We ran rev-vdW-DF2 on TiSiP<sub>2</sub>I<sub>2</sub> in No. 6 (at p = 0.5 GPa) and found that its N(E) within ~0.2 eV of E<sub>F</sub> is 0.319 states/eV per atom.
When Na3AgO in Pm-3m is calculated with LDA (remark: without LO-TO splitting), the highest Γ-point phonon frequency is 378 cm⁻¹.
When Zr2Mo2InTe8 in Imm2 is calculated with MACE-MPA-0 (machine-learned potential), the minimum optical phonon frequency ω<sub>min</sub> at the Γ point (imaginary modes negative) is 39.76 cm⁻¹.
When SnHfO<sub>4</sub> in No. 65 is calculated with PBE, the theoretical band gap E<sub>g</sub> is 2.41 eV.
We ran PBEsol on CrHf<sub>4</sub>N<sub>5</sub> in No. 87 (-3% (001) biaxial strain, out-of-plane dimension fixed) and found that its magnetic moment per atom is 0.17 μ_B/atom.
When AlScN<sub>2</sub> in No. 156 is calculated with PBE, the static ε<sub>r</sub> is 11.6.
When GaAl<sub>3</sub>Sb<sub>2</sub>As<sub>2</sub> in No. 35 (biaxially strained by +3.6% in the (001) plane) is calculated with PBEsol, the energy difference ΔE with respect to the unstrained lattice is 17.85 meV atom⁻¹ and the mean in-plane stress σ<sub>∥</sub> (positive = tensile) is 2.967 GPa.
We ran PBEsol on SnTiS<sub>4</sub> in No. 74 (biaxially strained by -4.5% in the (001) plane) and found that its average volume per atom is 20.4 Å^3/atom.